With transition-state theory on rev-vdW-DF2//r2SCAN+rVV10, we obtain for the reaction O-Zr(C5H5)(NMe2)(OH)* + H2O → O-Zr(C5H5)(OH)2* + HNMe2 (co-reactant's ligand exchange; following O-H* + ZrCp(NMe2)3 → O-Zr(C5H5)(NMe2)2* + HNMe2 and then O-Zr(C5H5)(NMe2)2* + H2O → O-Zr(C5H5)(NMe2)(OH)* + HNMe2; the grafted Zr is bonded to one O of the surface) on low-cristobalite SiO2(101) carrying 4.9 single (Q³) SiOH groups per 100 Å² (1.63 nm² supercell) (remark: r2SCAN+rVV10 missed its lab check on barriers) a base-10 logarithm of the forward reaction rate (s⁻¹ per vacant site) for the gaseous reactant at 1 Torr and 400 °C of 5.0, a log10 of the first-order rate constant in s⁻¹ for barrier crossing from the adsorbed state at 100 °C of 9.4, a log10 of the first-order rate constant in s⁻¹ for barrier crossing from the adsorbed state at 200 °C of 10.5, a log10 of the first-order rate constant in s⁻¹ for barrier crossing from the adsorbed state at 300 °C of 11.1 and a log10 of the first-order rate constant in s⁻¹ for barrier crossing from the adsorbed state at 400 °C of 11.6.

With LC-ωPBE-D3(BJ)/SMD//B3LYP-D4, we obtain for the aqueous cleavage of the Si-C bond of Si(OH)3-CH3 (a cluster model of a low-k organosilicate) by HF2⁻ (2 further explicit waters, etchant at 1 mol/L, associative path) (remark: this method missed its lab check) a ΔG of the reactant complex vs. separated reactants (25 °C) of 9.4 kJ mol⁻¹, a relative Gibbs energy of TS1 (Si-F formation, 25 °C, separated reactants taken as zero) of 60.5 kJ mol⁻¹, a ΔG_IM relative to the sum of the isolated reactants (adduct intermediate, T = 25 °C) of 49.3 kJ mol⁻¹, a free energy of the second transition state (Si–C bond breaking and hydrogen transfer) relative to the isolated reactants at 25 °C of 159.9 kJ mol⁻¹ and a Gibbs free energy of the product complex relative to the separated reactants at 25 °C of -83.1 kJ mol⁻¹.

Calculations on the polar Pca2₁ phase of HfO2 with 3.12 cat.% Al and H on 1.56% of anion sites (relaxed lattice parameters and positions (zero stress), one Hf31AlO63H SQS, no configurational averaging) with r2SCAN meta-GGA (remark: not checked against measurements) yield a Hill-averaged bulk modulus of 212 GPa and a shear modulus G (VRH) of 113 GPa.

With ωB97X-D3(BJ), we obtain for gaseous Ti(NH2)2Cp2 an electric dipole magnitude of 0.05 D.

With PBEsol on r2SCAN geometries, we obtain for V impurity in hexagonal Os (P63/mmc, no. 194) (remark: the same calculation in r2SCAN missed its lab check on differences between solutes) a Q_vac (equilibrium, from the most stable site) of 6.66 eV.

With HSE06 hybrid DFT, we obtain for a pair made of In replacing Zn and H at an interstitial site in zincite (ZnO) (total magnetic moment 1 μB for q = +1 and 0 μB for q = 0, metastable configuration at q = +1) (remark: one charge is never the lowest (negative U); the pair isn't bound at some charges) a trap level E_t − E_v (+/0) of 1.25 eV and a trap depth E_c − E_t (+/0) of 1.29 eV.

Calculations on an O atom (bonded to 3 Ga at 1.82 to 2.04 Å) in amorphous oxide with a metal composition of In:Ga:Zn = 1:2:1 (sample 7, generated by quenching, no defect introduced) with LAK on r2SCAN geometries (remark: such values missed their lab check; a learned potential made the glass) yield an electric quadrupole coupling constant C_Q of the O-17 nucleus of 5.82 MHz.

Calculations on the recoil ejection of Si(OH) from the surface of OH/H-terminated Si0.5Ge0.5(100), OH on dimer Si and H on dimer Ge, on alternate sides of the row (E_kick = 8.413 eV away from the surface along its normal, on Si(OH) as a whole, single run, 2 Si-Si and 1 Si-Ge anchoring bonds, Si 2.18 Å below the topmost atom, 1.22 nm² cell, 0 K) with r2SCAN molecular dynamics yield a kinetic energy of Si(OH) along the surface normal at t = 8.79 fs of 7.43 eV, a kinetic energy of Si(OH) along the surface normal at t = 19.29 fs of 5.14 eV, a kinetic energy of Si(OH) along the surface normal at t = 29.79 fs of 3.35 eV, a kinetic energy of Si(OH) along the surface normal at t = 44.79 fs of 2.38 eV, a kinetic energy of Si(OH) along the surface normal at t = 61.29 fs of 1.85 eV and a kinetic energy of Si(OH) along the surface normal at t = 80.79 fs of 1.31 eV.

Calculations on gaseous SnH2Br2 (name: dibromodihydridotin) with binary-encounter-Bethe (BEB) theory on G0W0 levels//ωB97X-D3(BJ) (remark: not checked against measurements) yield an incident electron energy at maximum ionization cross section of 58 eV.

Calculations on the reaction Cu(P(CH3)3)(acac)* + O* → Cu(P(CH3)3)* + CH3C(O)2CHC(CH3)O* on Cu(111) (acac: acetylacetonate) with rev-vdW-DF2 (remark: the saddle is only one stage's, and another may be higher; DFT didn't follow the whole path) yield a length of the breaking Cu-O bond in the transition state of 2.57 angstrom, a C-O bond length in the transition state (forming bond) of 1.42 angstrom, a ν‡ (magnitude of the imaginary frequency, fixed slab) of 41 cm^-1, a transition-state net Bader charge of the adsorbate of -1.23 e and a ΔZPE‡ (forward) of 0.00 eV.

Calculations on an O atom (bonded to 2 In, 1 Ga and 1 Zn; 2.96 Å from the defect) at an O vacancy holding two H (charge +2; as one H on metal and a hydroxyl; the missing O was bonded to 2 In and 2 Zn; nearest metals In at 1.9 Å, Zn at 2.1 Å, Zn at 2.2 Å, Ga at 3.1 Å and In at 3.2 Å) in amorphous oxide with a metal composition of In:Ga:Zn = 1:1:4 with r2SCAN meta-GGA (remark: not checked against measurements; a learned potential made the glass; without the cell's charged background, about 0.2 eV higher per unit of positive charge; with the core hole its sign may differ) yield an initial-state O 1s core-level shift (CLS) from the mean O binding energy in the defect-free film of 0.11 eV and a defect-induced initial-state shift in the O 1s binding energy of the same atom of 0.10 eV.

With r2SCAN molecular dynamics, we obtain for the recoil ejection of Ag from the surface of bare (100) face of Ag (outermost Ag pushed directly away from the surface along its normal, 8 Ag-Ag bonds holding it, 1.33 nm² cell at 0 K) (remark: this method missed its lab check on differences between elements' cohesive energies; from the kinematics of one elastic head-on hit from behind, so not a sputtering threshold) a minimum He projectile energy E_min for the threshold recoil of 26.6 eV, a minimum Ne projectile energy E_min for the threshold recoil of 6.92 eV, a minimum Ar projectile energy E_min for the threshold recoil of 4.66 eV, a minimum Kr projectile energy E_min for the threshold recoil of 3.74 eV, a minimum Xe projectile energy E_min for the threshold recoil of 3.71 eV and an electron beam energy at the knock-on threshold of 157 keV.

Calculations on B at a vacancy trap on the Nb sublattice of hexagonal NbSi2 (P6222, no. 180) (B coordinated by 4 Si, vacancy formation energy included, B from B2H6 releasing H2, removed Nb referenced to elemental Nb) with r2SCAN+rVV10 on rescaled r2SCAN geometries (remark: not checked against measurements) yield an E_sol (no ZPE) of 4.44 eV and a heat of solution with the ZPE correction calculated in r2SCAN of 4.11 eV.

Calculations on RuCl2(CO)3* → RuCl(CO)3* + Cl* on CsCl-type RuSi(110), Ru/Si termination, 6.2 CH3 per nm² precoverage (surface cell area 0.97 nm²) with RPBE//rev-vdW-DF2 (remark: the surface itself rearranges; the layer rearranges into a higher form than its reference, and a lower one may exist; an adsorbed state may be short-lived; the barrier may be too high, as the path starts above the reactants' lowest state; the saddle has no imaginary mode on a rigid slab; the reactant is unbound in this method, so this means little) yield an activation energy (E_a) relative to the adsorbed reactant state of 0.73 eV.

With LAK on r2SCAN geometries, we obtain for P4̅m2 InAlP2 with S at 1.4×10²¹ cm⁻³ on 6.25% of P sites (chemically ordered alloy, periodic neutral impurities, r2SCAN lattice of the undoped host, spin-orbit coupling neglected) (remark: not checked against measurements) an E_F − E_C (rigid-band approximation, undoped host at the same electron concentration) of 0.358 eV and a DOS(E_F) of the pristine host under equivalent rigid-band electron doping of 7.4e+21 per eV per cm³.

With DFT (PBEsol), we obtain for ZrO2:Al (Pca2₁, 12.5% cation-site substitution, 3.12% of O sites vacant for charge balance) ((001) film, -2% epitaxial strain, one Zr28Al4O62 SQS supercell) (remark: not checked against measurements; the polar phase is strongly distorted) a cell parameter a of 5.120 angstrom, a unit-cell parameter b of 4.919 angstrom and a lattice parameter c of 5.117 angstrom.

Calculations on a pair made of Si replacing B and a vacancy on the B sublattice in cubic BN (F-43m, no. 216) (charge -1, spin 1/2, about Cs symmetry, nucleus: Si with 4 N at 1.62 to 1.74 Å, part of the defect, 3.97 Å from the atom with the most spin) with PBEsol on HSE06 geometries (remark: the isotropic part lacks core polarization) yield an isotropic hyperfine constant a(²⁹Si) of -2.01 MHz and an anisotropic HF interaction constant b for ²⁹Si (defined by A∥ = a + 2b) of -0.63 MHz.

With ωB97X-D3(BJ), we obtain for the reactant complex of the gas-phase reaction Ru(C2H5)Cp(CO)2 + Si(OH)3(Si(OH)3) → Ru(Si(OH)3)(C2H5)(CO)2 + Si(OH)3(cyclo[CHCHCHCHCH]) (singlet; second reactant: a molecular model of an oxygen vacancy, which is an Si-Si bond; surface modeled: silica) a Ru–C distance (bond broken in the reaction) of 2.24 angstrom, a ruthenium-carbon bond order from Mayer analysis for the bond that the reaction breaks of 1.91, a length of the Si-Si bond cleaved in the reaction of 2.32 angstrom, a Mayer bond index of the scissile Si–Si bond of 0.88, a d(Ru–Si) for the bond formed by the reaction of 4.55 angstrom and a bond order (Mayer) of the Ru–Si bond formed on going from reactants to products of 0.00.

With RPBE on r2SCAN geometries, we obtain for Si migration by the vacancy mechanism in Ni2Al3 (P-3m1) (on Al's site, paired with a vacancy of Al) (remark: not checked against measurements; activation energies built on it missed their lab check) an in-plane migration barrier, (001) plane of 1.02 eV, an upper bound on the 3D migration barrier of 1.11 eV and a highest saddle-point energy for solute jumps, relative to the most stable solute–vacancy pair of 1.02 eV.

Calculations on the etch step *W + *OH + HCl(g) → *W-Cl + H2O(g) (HCl turning OH into H2O; once the site has reacted with 1 HCl) on bare monoclinic WO3(001) (1.08 nm² cell) with rev-vdW-DF2//r2SCAN+rVV10 (remark: not checked against measurements; a better way to the gas may need less; no saddle was found; the barrier from the intact adsorbed state is unknown) yield an overall barrier including desorption (largest rise from any state to a later one) of 2.11 eV.

Calculations on P on Si's site next to interstitial O in beta-Si3N4 (P63/m) (net spin 0 μB at charge +1 and 1 μB at charge 0, in a metastable form at charge 0) with DD-r2SCAN (remark: the pair isn't bound at some charges; such values missed their lab check) yield a Franck–Condon relaxation energy in charge state +1 after a vertical transition from charge state 0 of 1.95 eV, a dimensionless Huang–Rhys coupling constant S for the defect relaxing in charge state +1 from its charge 0 geometry of 30, an effective phonon energy at charge +1, +1/0 configuration coordinate of 61 meV, a Franck–Condon relaxation energy in charge state 0 after a vertical transition from charge state +1 of 1.54 eV, a dimensionless Huang–Rhys coupling constant S for the defect relaxing in charge state 0 from its charge +1 geometry of 23 and an effective phonon energy at charge 0, +1/0 configuration coordinate of 61 meV.

With HSE06 on r2SCAN geometries, we obtain for an In atom (neighbours O at 2.11, 2.12, 2.12 and 2.13 Å; H at 2.05 Å; nearest metal In at 3.27 Å; 2.05 Å from the defect) at interstitial H (charge -1; as H on metal; nearest metals In at 2.0 Å, In at 2.1 Å, In at 2.4 Å, In at 2.8 Å and In at 3.3 Å) in amorphous form of In2O3 (remark: such values missed their lab check, which had only other elements; a learned potential made the glass; usually not the lowest form at this charge) a ¹¹⁵In NQCC (C_Q) of 305 MHz and a η (EFG) of 0.30.

With transition-state theory with Eckart tunneling on PW6B95-D3(BJ)//ωB97X-D3(BJ), we obtain for the gas-phase protolysis SiH3N(CH3)2 + (CH3)3CNH2 → SiH2(N(CH3)2)(NHC(CH3)3) + H2 (remark: the same calculation in ωB97M-V missed its lab check on rates) a log₁₀ of the rate coefficient in cm³ molecule⁻¹ s⁻¹ at 100 °C in the high-pressure limit of -34.2, a log₁₀ of the rate coefficient in cm³ molecule⁻¹ s⁻¹ at 200 °C in the high-pressure limit of -30.5, a log₁₀ of the rate coefficient in cm³ molecule⁻¹ s⁻¹ at 300 °C in the high-pressure limit of -28.1 and a log₁₀ of the rate coefficient in cm³ molecule⁻¹ s⁻¹ at 400 °C in the high-pressure limit of -26.3.

Calculations on an O atom (bonded to 1 Ga and 2 Zn; 3.61 Å from the defect) at interstitial H (charge -1; as a hydroxyl; nearest metals Zn at 2.4 Å, Zn at 2.5 Å, Ga at 2.6 Å, Ga at 2.7 Å and Zn at 2.7 Å) in a-GaZnO (Ga:Zn = 1:1) with r2SCAN meta-GGA (remark: not checked against measurements; a learned potential made the glass; metals trap two of the electrons; includes a lasting rearrangement of the glass; without the cell's charged background, about 0.2 eV higher per unit of positive charge; with the core hole its sign may differ) yield an initial-state O 1s core-level shift (CLS) from the mean O binding energy in the defect-free film of -0.63 eV and a defect-induced initial-state shift in the O 1s binding energy of the same atom of -0.16 eV.